Computed values

Q: What does RPBE//rev-vdW-DF2 give for H adatom on Si-terminated NbSi2(10-12) at an H precoverage of 11.7 nm⁻² (lateral cell area: 1.53 nm²) (remark: the same calculation in rev-vdW-DF2 missed its lab check on clean surfaces)?
A: The formation energy (against H2(g)) is 0.17 eV and the change in adsorption energy from the clean surface (positive if weaker) is 0.49 eV.

Q: What does r2SCAN+rVV10 give for the band of the bend of CH bonded to two C, Ir and Pt (mixed with the C-C stretch of CH bonded to two C, Ir and Pt; C-C stretch of C bonded to three C and Pt; the highest in wavenumber of 5 such; one mode per cell) at the reacting site after the step Pt(MeCp)Me3 → C9H15Pt* + H* (Pt(MeCp)Me3 dissociates at a C-H bond of the ring's methyl) on bare Ir(111) surface (A_cell = 1.0 nm²) (remark: such values missed their lab check in r2SCAN+rVV10; the product may have lower forms)?
A: The harmonic wavenumber is 1300 cm-1 and the harmonic wavenumber with D in place of H is 1251 cm-1.

Task: estimate the r2SCAN on HSE06 geometries result for Ti on C's site in C (space group Fd-3m) (charge +1, spin 1/2, about C1 symmetry, nucleus: C with 3 C at 1.46 to 1.53 Å and 1 Ti at 1.81 Å, 1.81 Å from the atom with the most spin, the lower in isotropic coupling's size of 2 such) (remark: in a test radical the isotropic part was over 25% off the all-electron value).
Answer: isotropic ¹³C hyperfine coupling a 15.4 MHz and axial ¹³C hyperfine coupling b (A∥ = a + 2b) 14.0 MHz

Q: What does DFT-r2SCAN give for Si on Ni's site in amorphous Ni60Nb40 (mean over sites) (remark: a learned potential made the glass)?
A: The Bader charge of Si is -0.44 e, the Bader volume of Si is 14.4 Å³, the magnetic moment of Si is 0 μB and the distance from Si to its nearest atom is 2.23 Å.

Task: estimate the r2SCAN+rVV10//rev-vdW-DF2 result for the reaction RuCl4* + Al* → RuCl3* + AlCl* on Al/Ru-terminated RuAl(110) (remark: this method puts whole depositions too far uphill; the slab's lower magnetic state isn't used).
Answer: reaction energy (each species adsorbed separately) -0.06 eV

Q: What does a collision-limit estimate on CCSD(T)//PBE0-D3(BJ) give for the gas-phase reaction PtF6 → PtF5 + F (remark: not checked against measurements; spin-orbit coupling is treated only roughly; the program warned about an electronic state)?
A: The log10 of an upper bound on the high-pressure rate constant in s⁻¹ (200 °C) is -1.5, the log10 of an upper bound on the high-pressure rate constant in s⁻¹ (300 °C) is 2.0 and the log10 of an upper bound on the high-pressure rate constant in s⁻¹ (400 °C) is 4.4.

Task: estimate the r2SCAN+rVV10//rev-vdW-DF2 result for the reaction MoCp2Cl2* → Mo(cyclo[CCHCHCHCH])CpCl2* + H* on Mo(110) precovered with 3.4 C2H5 per nm² (lateral cell area: 1.75 nm²) (remark: the same calculation in rev-vdW-DF2 missed its lab check on clean surfaces' barriers; further bonds break past the saddle).
Answer: energy of the transition state less that on the clean surface, both relative to the gas 0.30 eV

Q: What does r2SCAN+rVV10 give for the reaction Zr(CO)2* + 4 F* → ZrF4(CO)2(g) at the added Zr atom (originally bonded to 6 F) on β-ZrF4(100) with one additional formula unit of ZrF4 (A = 1.54 nm² per surface cell) (remark: not checked against measurements)?
A: The desorption energy of the etch product is 2.37 eV.

Q: What does DFT-HSE06 give for interstitial H near the interfaces of the Si(001)/SiO2/HfO2 stack (0.5 Å into the amorphous SiO2 from interface 4, the lower (001) face of Si against SiO2, bonded to 1 O at charge +1, bonded to 1 Si at charge -1, Fermi level at the VBM of Si, against H2 molecules) (remark: one site in one model; its depth differs with its charge; not checked against measurements)?
A: The formation energy (charge +1) is 0.35 eV and the formation energy (charge -1) is 1.33 eV.

Task: estimate the r2SCAN+rVV10 + harmonic transition-state theory on rescaled rev-vdW-DF2 geometries and vibrations result for migration of the F atom deeper into tetragonal WSi2 at its Si-terminated (112) surface (θ_F = 4.8 nm⁻² (4 atoms/cell), least-bound adatom, IS: lowest on-surface minimum, FS: lowest subsurface minimum at depth ≤ 2.15 Å, rest of the adlayer still adsorbed) (remark: not checked against measurements; the saddle leads to a state with another adatom moved).
Answer: log10 of the rate constant in s⁻¹ (200 °C) -44.3, log10 of the rate constant in s⁻¹ (300 °C) -34.5 and log10 of the rate constant in s⁻¹ (400 °C) -27.6

Task: estimate the harmonic transition-state theory on r2SCAN+rVV10//rev-vdW-DF2 result for the reaction W((CH3)3CN)2(N(CH3)2)2* → W((CH3)3CN)(N(CH3)2)2* + (CH3)3CN* on W(110) (remark: the same calculation in rev-vdW-DF2 missed its lab check on barriers).
Answer: log10 of the forward rate constant in s⁻¹ (200 °C) 8.2, log10 of the forward rate constant in s⁻¹ (300 °C) 9.2, log10 of the forward rate constant in s⁻¹ (400 °C) 9.8, log10 of the backward rate constant in s⁻¹ (300 °C, per site at unit coverages) -9.2 and log10 of the reaction probability per collision from the gas (300 °C) 0.0

Task: estimate the r2SCAN+rVV10 result for a gain peak (mostly the antisymmetric N-C stretch of CH3 bonded to N; the lower in wavenumber of 2 such) in the infrared difference spectrum (after less before, reacting groups only, field normal to the surface, 20 cm-1 line width) of the step Hf(NMe2)4 → Hf(NMe2)3* + NMe2* on unpassivated Ge(100) reconstructed into asymmetric dimers with p(2×2) periodicity (A_cell = 1.3 nm²) (remark: the product may have lower forms).
Answer: harmonic wavenumber 1043 cm-1

Q: What does RPBE//r2SCAN+rVV10 give for the reaction O-Mn(C5H5)* + H2S → O-Mn(SH)* + CpH (co-reactant's ligand exchange; following O-H* + MnCp2 → O-Mn(C5H5)* + CpH; the grafted Mn is bonded to one O and one OH of the surface) on α-cristobalite SiO2(101) surface with a single-silanol density of 4.9 nm⁻² (lateral cell area of 1.63 nm²) (remark: not checked against measurements; the reference surface isn't in its lowest form; the reference surface relaxed to a lower form)?
A: The adsorption energy before reaction (negative if bound) is 0.06 eV, the reaction energy (from the separated reactants to the separated products) is -0.34 eV, the reaction energy (from the separated reactants to the adsorbed products, before desorption) is -0.52 eV and the desorption energy of the gaseous product is 0.19 eV.

Q: What does HSE06 ΔSCF on r2SCAN geometries give for a Ga atom (with a share of the trapped electrons; neighbours O at 1.91, 1.92 and 2.05 Å; nearest metal Zn at 2.42 Å; 4.29 Å from the defect) at interstitial H (charge -1; as a hydroxyl; nearest metals Zn at 2.4 Å, Zn at 2.5 Å, Ga at 2.6 Å, Ga at 2.7 Å and Zn at 2.7 Å) in a-GaZnO (Ga:Zn = 1:1) (remark: not checked against measurements; a learned potential made the glass; metals trap two of the electrons; includes a lasting rearrangement of the glass; without the cell's charged background, about 0.2 eV higher per unit of positive charge)?
A: The core-level Ga 2p binding-energy shift (relative to its element's mean in the defect-free film) is -0.63 eV.

Task: estimate the DFT-r2SCAN result for F_O in amorphous In-Ga-Zn-O (In:Ga:Zn = 3:2:1) (on a fourfold-coordinated O site with Ga (1.85, 1.97 Å) and In (2.25, 2.63 Å) neighbors in the defect-free host) (remark: a learned potential made the glass; not checked against measurements; one site in one model).
Answer: Fermi level, counted upwards from the conduction band minimum, at which the ion takes two electrons and parts into a neutral O vacancy and a distant ion (charge +1) 0.74 eV

Q: What does DFT-r2SCAN give for an O atom (bonded to 3 In and 1 Ga at 1.82 to 2.35 Å) in a-InGaO (In:Ga = 3:1) (quenched structure 5, no defects) (remark: such values missed their lab check; a learned potential made the glass)?
A: The quadrupole coupling C_Q of ¹⁷O is -2.93 MHz and the field-gradient asymmetry η is 0.69.

Q: What does r2SCAN-D4//ωB97X-D3(BJ) give for the gas-phase protolysis TaHCp2Cl2 + HCl → TaCp2Cl3 + H2 (remark: the same calculation in ωB97M-V missed its lab check on activation energies)?
A: The activation enthalpy at 298 K (from separated reactants, singlet path) is 73.2 kJ/mol.

Task: estimate the r2SCAN on HSE06 geometries result for a zirconium-on-hafnium substitution adjacent to a titanium-on-hafnium substitution in monoclinic HfO2 (charge +1, spin 1/2, about C1 symmetry, nucleus: Zr with 7 O at 2.03 to 2.24 Å, part of the defect, 2.24 Å from the atom with the most spin) (remark: hardly checked against measurements for such a metal; the isotropic part is numerically unsure by about 3 MHz; the isotropic part lacks core polarization; in a test radical the isotropic part was over 25% off the all-electron value).
Answer: isotropic ⁹¹Zr hyperfine coupling a 7.26 MHz

Q: What does r2SCAN+rVV10 give for a C atom (bonded to 2 H and 2 C; one of 2 alike) of intact adsorbed BuPO3H2 on hydroxylated m-ZrO2(-111) at a bridging OH coverage of 4.5 nm⁻² (0.75 nm⁻² coverage) (remark: at best metastable, as a reacted form is lower)?
A: The shortest bond length C-H is 1.09 Å, the longest bond length C-H is 1.10 Å, the shortest bond length C-C is 1.52 Å, the longest bond length C-C is 1.53 Å and the height above the adsorbate-free surface's top heavy atom is 4.5 Å.

Q: What does r2SCAN with HSE06 band edges give for a rhenium-on-zinc substitution in Zn4SeS3 (space group P-43m) (ordered phase of the alloy) (remark: such peaks were too low in GaN)?
A: The emission peak if radiative (electron capture at charge +2) is 2.03 eV.

Task: estimate the DFT-HSE06 result for a gallium vacancy adjacent to a titanium-on-gallium substitution in monoclinic Ga2O3 (charge +1, spin 1/2, on the Ga site with 4 O at a mean 1.84 Å and the Ga site with 4 O at a mean 1.84 Å, about C2 symmetry, nucleus: O with 2 Ga at 1.87 to 2.03 Å and 1 Ti at 2.05 Å, 3.15 Å from the atom with the most spin, mean of 2 alike) (remark: the ground state is unsure; may be spin-contaminated).
Answer: isotropic ¹⁷O hyperfine coupling a 55.1 MHz, axial ¹⁷O hyperfine coupling b (A∥ = a + 2b) 81.1 MHz, quadrupole coupling eQVzz/h of ¹⁷O -5.97 MHz, field-gradient asymmetry η 0.82, net spin on the atom (in its Voronoi cell) -0.501 electrons and net s spin on the atom (in its PAW sphere) -0.010 electrons

Q: What does harmonic transition-state theory on r2SCAN+rVV10//rev-vdW-DF2 give for the dissociation of adsorbed Al(CH3)3 into adsorbed Al(CH3)2 and CH3 on I-precovered, Al-terminated θ-CuAl2(001) (6.8 I/nm²) (lateral cell area: 1.46 nm²) (remark: the same calculation in rev-vdW-DF2 missed its lab check on clean surfaces' barriers; the surface itself rearranges; the layer rearranges into a higher form than its reference, and a lower one may exist; only an estimate, as no saddle converged)?
A: The log10 of the forward rate constant in s⁻¹ (200 °C) is 0.9, the log10 of the forward rate constant in s⁻¹ (300 °C) is 2.5, the log10 of the forward rate constant in s⁻¹ (400 °C) is 3.7 and the log10 of the backward rate constant in s⁻¹ (300 °C, per site at unit coverages) is 2.8.

Q: What does HISS give for an O vacancy in the near-interface region of amorphous HfO2 on a single WSe2 layer (6.3 Å into the amorphous HfO2 from interface 1, total charge 0, reaction: among the atoms of the O vacancy + H2, a step that breaks Hf-O, Hf-O, Hf-O and Hf-H and forms Hf-H and Hf-O) (remark: one path at one site in one model; a more direct path may be much lower; not checked against measurements)?
A: The energy of the transition state relative to the neutral site alone and H2 in the gas is -0.95 eV.

Q: What does TASK on r2SCAN geometries give for ZnO (P63mc) with Nb on 1.39% of the Zn sites (5.9×10²⁰ cm⁻³) (periodic array of neutral dopants, at the undoped r2SCAN lattice, site symmetry m, no spin-orbit coupling) (remark: the same calculation in HSE06 missed its lab check; another form is close in energy, and other methods may prefer it)?
A: The calculated change in the band gap (undoped host with as many electrons in jellium) is -0.061 eV, the rise of the absorption edge (undoped host with as many electrons in jellium) is 1.230 eV, the optical effective mass (undoped host with as many electrons in jellium) is 0.458 m_e and the unscreened plasma energy (undoped host with as many electrons in jellium) is 1.88 eV.